At the r2SCAN level, hexagonal terbium platinum phosphide TbPtP [P6̄m2] shows a formation energy from the elements of -1.49 eV atom⁻¹.
According to r2SCAN, a neutral missing O atom (V_O) (site 3 of 5) in trigonal zirconium oxide Zr₂O [P312] (supercell of 36 atoms) has a mean radial displacement of the defect's first coordination shell (positive outward) of -0.006 Å and a maximum displacement of a host atom from its unrelaxed position of 0.060 Å.
According to PBEsol, rhombohedral scandium zirconium nitride Sc₃Zr₂N₄ [R3̄m] has a softest optical mode frequency at q = 0 (negative if unstable) of 84.46 cm^-1.
According to r2SCAN, monoclinic strontium zinc cadmium oxide Sr₄ZnCdO₆ [C2/m] (remark: doubtful) has a directionally averaged hole effective mass (harmonic mean) of 1.652 m_e.
According to HISS, the orthorhombic cesium silver vanadium sulfide Cs₂AgVS₄(0 1 0) surface [Fddd] (slab thickness = 17.4 Å) has a valence band maximum below the vacuum level of 5.30 eV.
According to PBEsol, orthorhombic Ca2 Cl1 P1 S2 Zn2 [Imm2] has a V/N of 20.8 A^3/atom.
According to PET-OMAD-S (machine-learned potential), an I-on-Te substitution (I_Te) in cubic vanadium telluride V₃Te [Pm3̄n] (1 out of 8) has a substitution energy of 1.85 eV.
According to PET-OMAD-S (machine-learned potential), Sc4ZrRu5 [P4/mmm] has a V/N of 16.0 A^3/atom.
According to LDA, a neutral missing Zr atom (V_Zr) (next to 2 Ge and 4 Si) in monoclinic Ge1 Si1 Zr3 [C2/m] (30-atom cell, chemical potentials of the pure elements) (remark: doubtful: it includes the strain energy of another functional's geometry) has a defect formation enthalpy ΔHf of 4.24 eV.
According to PBEsol, a Sb-on-As substitution (Sb_As) (site 1 of 3) in monoclinic Ag1 As3 Ge2 [Cc] (1 out of 18) has a calculated HOMO-LUMO gap of 0.000 eV.
According to HSE06, the (1 1 0) surface of tetragonal TiNbRu₂ intermetallic [P4/mmm] (slab thickness = 6.5 Å) has a workfunction of 4.59 eV.
At the DD-RSH-CAM level, a Bi-on-Zn substitution (Bi_Zn) in triclinic B3 K1 O6 Zn1 [P1̄] (1 out of 4) (remark: doubtful) shows a calculated largest energy gap near the Fermi level of 4.255 eV.